{"compound": "short-circuited Mo(110)/Hf0.5Zr0.5O2(001)/Mo(110) capacitor with a polar Pca2_1 film", "system": "8 cation planes thick, ordered alloy, bcc Mo strained to fit the film, single domain, polarization counted from cubic fluorite, with In in place of all the outermost cations and 1/2 O removed for each outermost cation at its top interface, polarized toward the top interface, at the interface that the polarization points toward", "method": "r2SCAN+rVV10", "remark": "not checked against measurements; an interface reacted", "areal density of contacts from the film's O to the electrode's Mo [per nm²]": 11.4, "shortest length of contacts from the film's O to the electrode's Mo [Å]": 2.00, "mean length of contacts from the film's O to the electrode's Mo [Å]": 2.08, "areal density of contacts from the film's In to the electrode's Mo [per nm²]": 18.9, "shortest length of contacts from the film's In to the electrode's Mo [Å]": 2.77, "mean length of contacts from the film's In to the electrode's Mo [Å]": 2.99}